tetragonal YTaAs (I4/mmm), +0.75% biaxial strain in the (001) plane by PBEsol -> volume 20.0 Å³ per atom
monoclinic InAlSe3 (C2/m) by rVV10 -> energy of formation -0.60 eV per atom
rhombohedral YNi2In (R-3m) by HSE06 -> lowest optical phonon at the zone centre (negative if imaginary) 102.0 cm⁻¹
ZrTiTa2Si2 (P4mm) by PBEsol -> density of states within about 0.2 eV of the Fermi level 0.471 states/eV per atom